According to r2SCAN with HSE06 band edges, the SiO2/La3Pt interface (remark: a learned potential made the glass; doubtful) has a hole barrier height of 6.207 eV.
At the r2SCAN with HSE06 band edges level, the SiO2/AlZn interface (remark: a learned potential made the glass; doubtful) shows a hole barrier height of 5.553 eV.
According to r2SCAN with HSE06 band edges, the ZrO2/crystalline AuRu interface (remark: a learned potential made the glass; doubtful) has a hole barrier height of 3.164 eV.
At the r2SCAN with HSE06 band edges level, Al3Si on amorphous HfO2 (remark: a learned potential made the glass; doubtful) shows a hole barrier height of 4.304 eV.